Computed values

SCAN+rVV10 run on SbPTe (P4/nmm) (remark: doubtful) finished: DOS near EF (about ±0.2 eV) = 0.540 states/eV per atom